Computed values

Calculations on Mg<sub>5</sub>Pt<sub>2</sub>Ag in No. 55 with r²SCAN yield a ρλ along the worst axis of 14.7 ×10⁻¹⁶ Ω m².
With r2SCAN+rVV10, we obtain for PtGeS<sub>4</sub> in No. 10 a formation energy per atom of -0.43 eV/atom.
Calculations on Rb<sub>2</sub>Cu<sub>3</sub>CoF<sub>12</sub> in No. 12 with r2SCAN+U yield a saturation magnetic polarisation J<sub>s</sub> of 0.089 T and a spin polarization ratio at the Fermi level of 100 %.
With r2SCAN+rVV10, we obtain for K<sub>2</sub>ReOCl<sub>5</sub> in No. 62 an energy separation between the two highest valence bands of 0.00 eV.